Simulation summary

Crystal  Case  Method  Remark  Result
clean (110) facet of Mo  reaction SiMe3(NMe2) → SiC4H12N* + CH3* (SiMe3(NMe2) = (dimethylamino)trimethylsilane), A = 1.12 nm² per cell  r2SCAN+rVV10  -  QTAIM charge of the reacting Si atom at the transition state 2.61 e; QTAIM charge of the reacting C atom at the transition state -0.77 e
gas-phase reaction WCl5(OH) → WCl4(OH) + Cl  -  ωB97M-V//PBE0-D3(BJ)  -  bond dissociation enthalpy at 298 K 185.0 kJ/mol; free energy change ΔG for the reaction at 298 K, 1 bar 142 kJ/mol; free energy change ΔG for the reaction at 500 K, 1 bar 114 kJ/mol; free energy change ΔG for the reaction at 700 K, 1 bar 85 kJ/mol
H-terminated Si(110) (one H per top-layer Si atom)  A = 1.25 nm² per cell  r2SCAN+rVV10  -  highest occupied level of the slab relative to vacuum -5.30 eV; LUMO energy of the slab relative to the vacuum level -3.23 eV
bare Mo(110) vs. hydroxylated m-ZrO$_{2}$($\bar{1}$11), σ(μ-OH) = 4.5 nm⁻²  initial uptake of MoO2Cl2 after the inhibitor 3-hexyne (100 Pa; a full layer wherever it stays), precursor supplied at 10 Pa  transition-state theory on r2SCAN+rVV10 (no better than guessing on published processes)  this method missed its lab check on sticking probabilities; first steps on ideal surfaces, not a film's selectivity; this approach missed its lab check on selectivity; uptake on Mo(110) is rough; uptake on ZrO2 is rough  orders of magnitude by which uptake on Mo(110) is faster than on ZrO$_{2}$ at 250 °C -3.2; orders of magnitude by which uptake on Mo(110) is faster than on ZrO$_{2}$ at 400 °C -3.5; orders of magnitude by which uptake on Mo(110) is faster than on ZrO$_{2}$ at 550 °C -3.7